At the DFT-LDA level, monoclinic Sc3B2N5 (C2/m) shows a density of states at the Fermi level of 0.112 states/eV per atom.
According to DFT (PBEsol), rhombohedral yttrium indium oxide (YInO3) (R3c) has a static permittivity of 14.1. In experiments on YInO3 (hexagonal, P63cm), the static permittivity is 10 (298 K, impedance analysis).
According to DFT (PBEsol), hexagonal YPb2 intermetallic (P6/mmm) has a mean Fermi velocity of 6.089 10⁵ m/s.
At the bond-order (force field) level, CdZnTe2 (P-4m2) (+2.4% biaxial strain in the (110) plane) shows an energy relative to the unstrained cell of 7.238 meV/atom and a mean in-plane stress, positive in tension of 1.523 GPa.